Computed values

Calculations on an isolated Cu adatom on Cu(111) with 0.25 ML of In substituted into the surface layer with r2SCAN+rVV10 (remark: the added element's arrangement is assumed) yield a shortest interatomic distance to Cu at the equilibrium adsorption site (lowest in energy) of 2.36 Å, an elevation above the unadsorbed surface's outermost atom at the energetically lowest site of 1.01 Å, a Bader charge q in the most favorable site of -0.03 e and a magnitude of the adatom's Hirshfeld magnetic moment (spin only) at the lowest-energy site of 0.00 μB.